Crystal; System; Method; Remark; Lowest principal value of the elastic dipole (positive if it expands the crystal) (charge +1, Fermi level at the valence band top) [eV]; Middle principal value of the elastic dipole (positive if it expands the crystal) (charge +1, Fermi level at the valence band top) [eV]; Highest principal value of the elastic dipole (positive if it expands the crystal) (charge +1, Fermi level at the valence band top) [eV]
theta-Al2O3; nitrogen-magnesium pair (N_O–Mg_Al), most favourable atomic arrangement for each defect charge; DD-r²SCAN; "the supercell may bias an open shell's anisotropy; not checked against measurements"; 1.5; 16.7; 18.1